DFT results

[r²SCAN-L] monoclinic Mg8YZn4 (space group C2/m), neutral Y-site vacancy, simulation box of 52 atoms: density of states N(E) averaged over approximately E_F ± 0.4 eV = 0.366 states/eV per atom
[GGA-PBEsol] cubic Zr4As3 (space group I-43d), neutral Zr interstitial, simulation box of 28 atoms: density of states N(E) averaged over approximately E_F ± 0.4 eV = 0.585 states/eV per atom
[rSCAN] tetragonal Ba2MgGa7 (space group P-4m2): density of states N(E) averaged over approximately E_F ± 0.4 eV = 0.273 states/eV per atom
[HSE06+D3(BJ)] Zr3SSe4Te (space group P3m1), neutral Te vacancy, 36-atom cell: density of states N(E) averaged over approximately E_F ± 0.4 eV = 0.227 states/eV per atom
[r²SCAN] tetragonal MoPt9In2 (space group P4/mmm), neutral Pt-site vacancy (site 2 of 4), simulation box of 24 atoms: density of states N(E) averaged over approximately E_F ± 0.4 eV = 0.584 states/eV per atom
[GGA-PBEsol] tetragonal BaRhIrSn2 (space group I-4m2): density of states N(E) averaged over approximately E_F ± 0.4 eV = 0.467 states/eV per atom
[r²SCAN] cubic ZrNbCo4 (space group F-43m), W dopant on a Zr site, substituted fraction x = 1/4: density of states N(E) averaged over approximately E_F ± 0.4 eV = 1.055 states/eV per atom, spin polarisation in the vicinity of the Fermi level = -5.96 %, total magnetization of the cell = 22.69 Bohr magnetons, maximum site-projected spin moment = 1.616 Bohr magnetons
[r²SCAN] Ti4MoSi3 (space group Cmmm), neutral O interstitial, 32-atom cell: density of states N(E) averaged over approximately E_F ± 0.4 eV = 0.709 states/eV per atom
[GGA-PBEsol] rhombohedral LaCuO3, vanadium dopant on a La site, substituted fraction x = 1/8: density of states N(E) averaged over approximately E_F ± 0.4 eV = 0.293 states/eV per atom
[mBEEF] orthorhombic TiTaIr2Co4 (space group Pmm2), neutral Co-site vacancy (site 2 of 4), simulation box of 32 atoms: density of states N(E) averaged over approximately E_F ± 0.4 eV = 0.594 states/eV per atom, spin polarisation in the vicinity of the Fermi level = -46.79 %, total magnetization of the cell = 16.21 Bohr magnetons, maximum site-projected spin moment = 1.405 Bohr magnetons
[r²SCAN] A15 Ta3Au (space group Pm-3n), Fe substituting for Ta, 1 in 24: density of states N(E) averaged over approximately E_F ± 0.4 eV = 0.987 states/eV per atom, spin polarisation in the vicinity of the Fermi level = -5.98 %, total magnetization of the cell = 2.626 Bohr magnetons, maximum site-projected spin moment = 2.711 Bohr magnetons
[r²SCAN] rhombohedral ordered CaMg1.5Zn0.5 (space group R-3m), Sn dopant on a Zn site, substituted fraction x = 1/4: density of states N(E) averaged over approximately E_F ± 0.4 eV = 0.566 states/eV per atom
[HISS] hexagonal ZrFe6P4 (space group P-6m2), neutral Fe-site vacancy (4-fold site), simulation box of 33 atoms: density of states N(E) averaged over approximately E_F ± 0.4 eV = 0.191 states/eV per atom
[rev-vdW-DF2] monoclinic ordered AlAs0.5Sb0.5 (space group Cm), neutral Al-site vacancy (next to 1 Al, 2 As and 4 Sb), simulation box of 32 atoms: density of states N(E) averaged over approximately E_F ± 0.4 eV = 0.351 states/eV per atom
[r²SCAN] Mg3LaAl8 (space group P3), neutral Mg-on-Al antisite (site 1 of 4), 36-atom cell: density of states N(E) averaged over approximately E_F ± 0.4 eV = 0.398 states/eV per atom
[HSE06] tetragonal Mg2FeO4 (space group I41/amd), neutral O-site vacancy, simulation box of 28 atoms: density of states N(E) averaged over approximately E_F ± 0.4 eV = 0.097 states/eV per atom, spin polarisation in the vicinity of the Fermi level = 99.70 %, total magnetization of the cell = 18 Bohr magnetons, maximum site-projected spin moment = 3.914 Bohr magnetons